Rb4CrSe4 in P42/nmc, (110) surface; r2SCAN+rVV10; IP 3.43 eV
ThHfN2 in R-3m, (10-14) surface; DFT (r2SCAN); surface energy 1.45 J/m2
(001)-oriented tetragonal GaB4As5 surface in I-4m2; r2SCAN+rVV10; surface energy 1.20 J/m2
Ga3AsSe3 in Pc; r2SCAN+rVV10; volume per atom 24.1 Å³/atom
monoclinic lithium indate (LiInO2) in C2/m, V(O); r2SCAN, against HSE06's band edges; EC − ED of the O vacancy 0.79 eV; energy separation between the deepest defect level and the nearest band edge 0.80 eV
orthorhombic TlBa2SmO5 in Pnma; DFT (r2SCAN); mass per unit volume 6.87 g/cm^3; energy relative to competing phases 10 meV per atom
orthorhombic Ta2VN5 in Cmcm; hybrid DFT (HSE06); calculated band gap 1.52 eV
Cu12Hg5BeIn12S30 in P1; r2SCANh; E_f -0.62 eV atom⁻¹
orthorhombic Ca7Bi2SiO6 in Ccce; DFT (r2SCAN); magnetic moment 0.00 μ_B/atom
(11-20)-oriented hexagonal CuBe4AlO6 surface in P63/mmc; DFT (PBEsol); surface energy 1.52 J/m2
monoclinic SbAsOSeS in P21/c; r2SCAN+D4; bulk modulus 17 GPa
(0001)-oriented hexagonal LaNi2 surface in P63/mmc, nonmagnetic calculation; DFT (r2SCAN); surface energy 1.09 J/m2